First-principles data

Formula  Case  Functional  Remark  Result
AlN  Be–Ga complex (Be_Al–Ga_Al), charge -1, atom: Be with 4 N at 1.82 to 1.84 Å, part of the defect  r2SCAN ΔSCF  such values missed their lab check, which had only other elements  Be 1s core-level binding energy shift relative to substitutional Be on the Al site in charge state -1 -0.03 eV
GaN  As–Be complex (As_N–Be_i), charge +2, atom: Be with 3 N at 1.71 Å and 6 Ga at 2.27 to 2.59 Å, part of the defect  r2SCAN ΔSCF  such values missed their lab check, which had only other elements  Be 1s core-level binding energy shift relative to substitutional Be on the Ga site in charge state -1 2.97 eV
c-BN  Be–vacancy complex (Be_B–V_N), charge 0, atom: Be with 3 N at 1.63 Å, part of the defect  PBEsol ΔSCF on r2SCAN geometries  such values missed their lab check, which had only other elements  Be 1s core-level binding energy shift relative to substitutional Be on the B site in charge state -1 1.39 eV
wurtzite BeO  oxygen divacancy (V_O–V_O), charge -2, atom: Be with 2 O at 1.76 Å and 4 Be at 2.10 to 2.26 Å, 1.2 Å from the defect  HSE06 ΔSCF on r2SCAN geometries  such values missed their lab check, which had only other elements  ΔBE(Be 1s) vs. defect-free bulk -3.70 eV